First-principles data

Task: estimate the HSE06 result for Na_C in cubic diamond (carbon) (in its lowest form at each charge) (remark: the spin is unsure).
Answer: ΔV_rel (q = -1, E_F = E_V) 10.5 Å^3, Ω_rel for q = -1 with E_F at the conduction-band minimum 9.7 Å^3, min. slope of formation energy vs. (001) biaxial tensile strain across orientational variants of the defect, q = -1, E_F = VBM -577 meV/%, upper bound over defect orientations of the formation energy change per unit tensile biaxial strain in the (001) plane, charge -1, Fermi level at VBM -529 meV/%, lowest slope of formation energy vs. tensile strain among defect orientations, uniaxial stress along [110], charge -1, Fermi level at the valence band maximum -289 meV/% and max ∂E_form/∂ε for [110] uniaxial stress, tension positive, maximum taken over orientations, charge state q = -1, ε_F = VBM -262 meV/%

Task: estimate the r2SCAN+rVV10 result for SiMe3(OMe) adsorbed on amorphous SiO2 with 4.1 Si-CH3 per nm² (coverage 0.69 per nm², intact) (remark: not checked against measurements; one small patch, and a learned potential made the glass).
Answer: adsorption energy (negative if bound) -0.56 eV